At the HSE06 on r²SCAN geometries level, interstitial zinc atom at a 30° Shockley partial dislocation in cubic silicon [Fd-3m] (Burgers vector 1/6⟨112⟩, line along ⟨110⟩, glide plane (111), core structure: glide set, with its core atoms paired along the line, one defect per 15.4 Å of line) (remark: the same calculation in r2SCAN missed its lab check) shows a binding energy to the dislocation (positive = attractive) at a Fermi level 0.16 eV above the VBM of 0.89 eV and a binding energy to the dislocation (positive = attractive) at a Fermi level 1.11 eV above the VBM of 1.54 eV.